We ran transition-state theory on r2SCAN+rVV10 on the reaction O-H* + AlMe2(OiPr) → O-AlMe2* + iPrOH (AlMe2(OiPr) = isopropoxodimethylaluminium) at a full inhibitor layer of (dimethylamino)trimethylsilane (bound by SiMe3(NMe2) + H* → SiC3H9* + C2H7N; 2.8 per nm²) on amorphous SiO2 with 4.1 OH per nm² (1.45 nm² cell, gas at 10 Pa) (remark: not checked against measurements; one patch of a glass that a learned potential made; the slab has a lower form; with estimated vibrations) and found that its log10(net TOF / s⁻¹) at 150 °C, without competing reactions is -5.3, its log10(net TOF / s⁻¹) at 250 °C, without competing reactions is -5.2 and its log10(net TOF / s⁻¹) at 350 °C, without competing reactions is -5.1.